DFT results

crystal & case & theory & remark & result \\
\hline
NH2O⁻-induced Si–Si cleavage of SiH(SiH3)2-SiH3 in water (cluster model for Si) & 3 added explicit waters, c(etchant) = 1 mol/L, along the associative path & ωB97M-V/C-PCM//B3LYP-D4 & this method missed its lab check & ΔG(separated reactants → reactant complex) at 25 °C 27.6 kJ mol⁻¹; first transition-state free energy referenced to the reactants at infinite separation (silicon–oxygen bond formation, 25 °C) 27.4 kJ mol⁻¹; free-energy difference at 25 °C (first intermediate, an adduct, minus separated reactants) 6.3 kJ mol⁻¹; G_rel of intermediate 2 after bond scission and attachment of a new group to the center (25 °C, reference: separated reactants) 38.2 kJ mol⁻¹; third transition-state free energy at 25 °C for silicon–oxygen bond formation with hydrogen transfer, referenced to infinitely separated reactants 55.7 kJ mol⁻¹; Gibbs free energy of the product complex relative to the separated reactants at 25 °C -57.9 kJ mol⁻¹ \\
the aqueous cleavage of the Si-O bond of SiH2(OH)-OSiH3 (a cluster model of hydrogen silsesquioxane) by water (helped by H3PO4) & 3 further explicit waters, etchant at 1 mol/L, associative path & ωB97M-V/C-PCM//B3LYP-D4 & this method missed its lab check & ΔG(separated reactants → reactant complex) at 25 °C 30.4 kJ mol⁻¹; first transition-state free energy referenced to the reactants at infinite separation (silicon–oxygen bond formation, 25 °C) 49.0 kJ mol⁻¹; G_rel of the intermediate (adduct, 25 °C, separated reactants as reference) 50.1 kJ mol⁻¹; Gibbs free energy of TS2 (Si–O bond cleavage with 4 H transfers) relative to the separated reactants at 25 °C 82.2 kJ mol⁻¹; Gibbs free energy of the product complex relative to the separated reactants at 25 °C 52.1 kJ mol⁻¹ \\
Si–N bond-breaking step in wet etching of silicon nitride by aqueous HF2⁻ (Si(OH)-NH at one corner of a Si4(NH)6 cage cluster, H at the others) & 3 additional explicit water molecules, 1 M etchant, direct pathway without adduct formation & ωB97M-V/C-PCM//B3LYP-D4 & this method missed its lab check & ΔG(separated reactants → reactant complex) at 25 °C 29.2 kJ mol⁻¹; relative free energy of the TS (Si-F formation and Si-N cleavage, separated reactants = 0, 25 °C) 57.8 kJ mol⁻¹; Gibbs free energy of the product complex relative to the separated reactants at 25 °C -96.2 kJ mol⁻¹ \\
aqueous-phase reaction of H3PO4 with SiH(OH)2–OSiH3 (hydrogen silsesquioxane cluster model) that breaks the Si–O bond & 3 added explicit waters, c(etchant) = 1 mol/L, along the associative path & r2SCAN-D4/SMD//B3LYP-D4 & this method missed its lab check & ΔG(separated reactants → reactant complex) at 25 °C 10.4 kJ mol⁻¹; first transition-state free energy referenced to the reactants at infinite separation (silicon–oxygen bond formation, 25 °C) 47.9 kJ mol⁻¹; free-energy difference at 25 °C (first intermediate, an adduct, minus separated reactants) 38.8 kJ mol⁻¹; free energy of the hydrogen-transfer transition state TS2 with respect to the isolated reactants at 25 °C 57.5 kJ mol⁻¹; ΔG(IM2) relative to isolated reactants (adduct, T = 25 °C) 62.6 kJ mol⁻¹; free energy of the third transition state (Si-O bond breaking) with respect to the isolated reactants at 25 °C 66.6 kJ mol⁻¹ \\